{"compound": "4H-SiC", "space_group": "P63mc", "system": "Fe on Si's site, 4H polytype, hexagonal (h) Si site, charge +1, 1 unpaired electron", "method": "HSE06 hybrid DFT", "remark": "from a small supercell, whose images affect the defect strongly", "on-site spring constant k_min of iron in the most compliant direction [eV/Å²]": 17.3, "middle eigenvalue of the on-site force-constant matrix of Fe [eV/Å²]": 19.6, "on-site force constant of Fe along the stiffest direction [eV/Å²]": 22.1}